According to HSE06, an Al–Te defect pair ($\mathrm{Al_{Si}}$–$\mathrm{Te_{Si}}$) in Si (charge 0, spin 1/2, about C3v symmetry, nucleus: Si with 4 Si at 2.35 to 2.36 Å, 5.77 Å from the atom with the most spin, mean of 3 alike) (remark: the cell is far too small for this state; the isotropic part lacks core polarization) has a smallest-magnitude principal value of the ²⁹Si hyperfine tensor of -21.5 MHz, an intermediate-magnitude principal value of the ²⁹Si hyperfine tensor of -21.6 MHz and a ²⁹Si principal hyperfine coupling constant of largest magnitude of -22.1 MHz.